Relaxed structures from a DFT study of tricarbonyl(2,3-dimethylbutadiene)ruthenium adsorbed on diamond(100)-(2×1), with one H on each dimer atom

They can include metastable forms and reference structures, such as a clean host or a free molecule. Learned potentials proposed many of the starting structures, and made any amorphous part.

A slab (C137H42O3Ru), relaxed in r2SCAN+rVV10 with the first 64 atoms held:
183
Lattice="10.0616 0 0 0 10.0616 0 0 0 29" pbc="T T F"
H 0 0.053 5.001
H 2.515 0.054 5
H 5.031 0.055 5
H 7.546 0.054 5
H 0 2.539 5.028
H 2.516 2.54 5.028
H 5.031 2.541 5.029
H 7.546 2.54 5.028
H 0 5.085 5
H 2.516 5.085 5
H 5.031 5.085 5.001
H 7.546 5.085 5
H 0 7.57 5.028
H 2.517 7.57 5.029
H 5.031 7.57 5.028
H 7.545 7.57 5.029
C 0 0.473 6.012
C 2.515 0.473 6.011
C 5.031 0.474 6.012
C 7.546 0.473 6.011
C 0 2.096 6.029
C 2.515 2.097 6.029
C 5.031 2.097 6.03
C 7.546 2.097 6.029
C 0 5.504 6.012
C 2.515 5.504 6.012
C 5.031 5.504 6.012
C 7.546 5.504 6.012
C 0 7.127 6.03
C 2.516 7.127 6.03
C 5.031 7.127 6.029
C 7.546 7.127 6.03
C 1.258 0.11 6.818
C 3.773 0.11 6.818
C 6.288 0.11 6.818
C 8.804 0.11 6.818
C 1.258 2.446 6.843
C 3.773 2.446 6.844
C 6.289 2.446 6.844
C 8.804 2.446 6.843
C 1.258 5.141 6.818
C 3.773 5.141 6.819
C 6.288 5.141 6.819
C 8.804 5.141 6.818
C 1.258 7.477 6.843
C 3.774 7.477 6.843
C 6.288 7.477 6.843
C 8.804 7.477 6.843
C 1.258 3.808 7.638
C 3.773 3.808 7.638
C 6.289 3.808 7.638
C 8.804 3.808 7.638
C 1.258 8.839 7.638
C 3.773 8.839 7.638
C 6.288 8.839 7.638
C 8.804 8.839 7.638
C 1.258 1.258 7.823
C 3.773 1.258 7.823
C 6.288 1.258 7.823
C 8.804 1.258 7.823
C 1.258 6.289 7.823
C 3.773 6.289 7.824
C 6.288 6.289 7.824
C 8.804 6.289 7.823
C 0 3.809 8.563
C 2.515 3.809 8.563
C 5.031 3.809 8.563
C 7.546 3.809 8.563
C 0 8.839 8.563
C 2.515 8.839 8.563
C 5.03 8.839 8.563
C 7.546 8.839 8.563
C 0 1.261 8.675
C 2.515 1.261 8.675
C 5.031 1.261 8.675
C 7.546 1.26 8.675
C 0 6.292 8.675
C 2.515 6.292 8.675
C 5.031 6.292 8.675
C 7.546 6.292 8.675
C 0 2.556 9.456
C 2.515 2.556 9.456
C 5.03 2.556 9.456
C 7.546 2.556 9.456
C 0 7.587 9.456
C 2.515 7.587 9.457
C 5.031 7.587 9.457
C 7.546 7.587 9.456
C 0 0.008 9.568
C 2.515 0.008 9.569
C 5.03 0.008 9.569
C 7.546 0.008 9.568
C 0 5.039 9.568
C 2.515 5.039 9.569
C 5.031 5.039 9.569
C 7.546 5.039 9.568
C 1.258 2.558 10.308
C 3.773 2.558 10.308
C 6.288 2.558 10.307
C 8.804 2.558 10.307
C 1.258 7.589 10.308
C 3.773 7.589 10.309
C 6.288 7.589 10.308
C 8.804 7.589 10.307
C 1.258 0.008 10.494
C 3.773 0.008 10.495
C 6.288 0.008 10.494
C 8.804 0.008 10.493
C 1.258 5.04 10.494
C 3.773 5.04 10.494
C 6.289 5.04 10.494
C 8.804 5.04 10.493
C 1.258 1.371 11.288
C 3.773 1.371 11.289
C 6.288 1.371 11.287
C 8.804 1.37 11.287
C 1.258 3.707 11.313
C 3.772 3.707 11.313
C 6.288 3.707 11.312
C 8.805 3.706 11.312
C 1.258 6.402 11.289
C 3.773 6.402 11.289
C 6.288 6.401 11.289
C 8.804 6.402 11.287
C 1.258 8.737 11.313
C 3.773 8.737 11.314
C 6.288 8.737 11.314
C 8.804 8.737 11.313
C 0.001 1.72 12.1
C 2.515 1.722 12.102
C 5.03 1.722 12.102
C 7.546 1.719 12.099
C 0 3.343 12.12
C 2.515 3.345 12.12
C 5.03 3.345 12.119
C 7.547 3.344 12.119
C -0.001 6.751 12.101
C 2.515 6.751 12.104
C 5.03 6.75 12.103
C 7.547 6.75 12.101
C 0 8.374 12.119
C 2.515 8.374 12.12
C 5.031 8.373 12.121
C 7.546 8.373 12.12
H 0.005 1.272 13.099
H 2.515 1.279 13.105
H 5.03 1.278 13.103
H 7.542 1.263 13.095
H 0.001 3.765 13.131
H 2.514 3.766 13.131
H 5.029 3.77 13.128
H 7.55 3.775 13.128
H 0.001 6.311 13.102
H 2.513 6.311 13.106
H 5.03 6.312 13.104
H 7.549 6.309 13.102
H 0 8.792 13.132
H 2.515 8.792 13.132
H 5.032 8.789 13.134
H 7.545 8.79 13.134
H 8.617 2.205 14.764
H 6.541 2.554 14.777
O 0.598 5.412 15.438
O 6.216 6.588 15.47
C 9.017 1.91 15.732
H 0.029 2.102 15.73
C 6.05 2.559 15.749
H 5.194 3.233 15.699
H 8.876 0.828 15.837
H 5.661 1.55 15.929
C 9.689 5.226 16.022
C 6.96 5.926 16.04
C 8.355 2.623 16.873
C 6.966 2.944 16.871
Ru 8.137 4.82 17.06
H 0.126 2.971 17.941
H 5.473 4.077 17.925
C 9.111 3.081 18.005
C 6.488 3.7 17.997
C 8.435 6.022 18.518
H 8.714 2.968 19.006
H 6.784 3.425 19.002
O 8.606 6.697 19.426
